Calculations on Heusler ZrPd2Al [Fm-3m] (+2% biaxial strain in the (001) plane) with DFT-HSE06 yield a Fermi-surface average of v<sub>F</sub> of 4.909 10⁵ m/s, a strain-induced change in total energy of 4.247 meV per atom and a ⟨σ<sub>∥</sub>⟩ (tension positive) of 2.175 GPa. Calculations on Hg<sub>3</sub>MgS<sub>2</sub>Te<sub>2</sub> [R3m, no. 160] (-1% biaxial strain in the (0001) plane) with PBEsol+D3(BJ) yield a cell volume per atom of 28.2 Å3/atom.